Computed values

PBEsol gives the noncentrosymmetric orthorhombic Pca2₁ polymorph of HfO2 (biaxially strained (-2%) (001) film, monodomain state, direction 1 the long axis and direction 3 the polar axis, with P measured from fluorite) (remark: not checked against measurements) an elastic constant C44 of 95 GPa, an elastic constant C55 of 105 GPa and an elastic constant C66 of 152 GPa.